DFT results

formula  symmetry  theory  result
ordered Mg0.2Zn0.8S  I-4m2, No. 119  PBEsol  static dielectric constant ε0 8.5
kesterite-type Cu2MnGeS4  -  PET-OMat-S (machine-learned potential)  ΔHf -0.42 eV atom⁻¹